## NH₃ adsorbed on a (111) rhodium surface already carrying 1.9 ethylcyclopentadienyl ligands per square nanometer, supercell area of 1.57 nm²
optB88-vdW//rev-vdW-DF2 results
remark: the same calculation in rev-vdW-DF2 missed its lab check on clean surfaces; the clean surface's cell may differ in width
shift in adsorption energy vs. the clean surface (positive if weaker): 0.41 eV

## MoOCl4 adsorbed on Si-terminated tetragonal MoSi2(112) precovered with 16.9 Si per nm², 1.24 nm² cell
optB88-vdW//rev-vdW-DF2 results
remark: the same calculation in rev-vdW-DF2 missed its lab check on clean surfaces; the surface itself rearranges; the layer rearranges into a lower form than its reference; it may split as it lands; the layer has a lower arrangement that the search missed
shift in adsorption energy vs. the clean surface (positive if weaker): 0.07 eV

## Mo(C₆H₆)(CO)₃ on O-precovered Mo(110) (11.4 O/nm²), supercell area of 1.75 nm²
RPBE//rev-vdW-DF2 results
remark: the same calculation in rev-vdW-DF2 missed its lab check on clean surfaces; the layer rearranges into a higher form than its reference, and a lower one may exist; it may split as it lands; the layer has a lower arrangement that the search missed
shift in adsorption energy vs. the clean surface (positive if weaker): 3.92 eV

## Ru(C6H6)(chd) adsorbed on Ru(0001) precovered with 7.5 NH per nm², 1.59 nm² cell, chd: 1,3-cyclohexadiene
optB88-vdW//rev-vdW-DF2 results
remark: the same calculation in rev-vdW-DF2 missed its lab check on clean surfaces; it binds differently on the clean surface
shift in adsorption energy vs. the clean surface (positive if weaker): 0.61 eV

## Al(Me-amd)(CH3) adsorbed on Al-terminated θ-CuAl2(001) precovered with 8.2 N per nm², 1.46 nm² cell, Me-amd: N,N'-dimethylacetamidinate
RPBE//rev-vdW-DF2 results
remark: the same calculation in rev-vdW-DF2 missed its lab check on clean surfaces; the surface itself rearranges; the search may have missed a lower arrangement of the layer; may include a further rebuilding of the surface; it binds differently on the clean surface
shift in adsorption energy vs. the clean surface (positive if weaker): -0.17 eV

## AlH3(N(CH3)3) adsorbed on Al/Ni-terminated NiAl(110) precovered with 1.2 acac per nm², 1.64 nm² cell, acac: acetylacetonate
rev-vdW-DF2 results
remark: this method missed its lab check on clean surfaces; the clean surface's cell may differ in width
shift in adsorption energy vs. the clean surface (positive if weaker): 0.04 eV

## Ir(EtCp)(chd) adsorbed on Ir(111) precovered with 5.6 NH per nm², 1.61 nm² cell, chd: 1,3-cyclohexadiene
RPBE//rev-vdW-DF2 results
remark: the same calculation in rev-vdW-DF2 missed its lab check on clean surfaces; the layer has a lower arrangement that the search missed; the search may have missed a lower arrangement of the layer; it binds differently on the clean surface
shift in adsorption energy vs. the clean surface (positive if weaker): -0.24 eV

## atomic Si adsorbed on Co/Si-terminated CoSi(100) precovered with 14.1 Si per nm², 1.56 nm² cell
optB88-vdW//rev-vdW-DF2 results
remark: the same calculation in rev-vdW-DF2 missed its lab check on clean surfaces; an adsorbed state may be short-lived; the clean surface's cell may differ in width
shift in adsorption energy vs. the clean surface (positive if weaker): 0.21 eV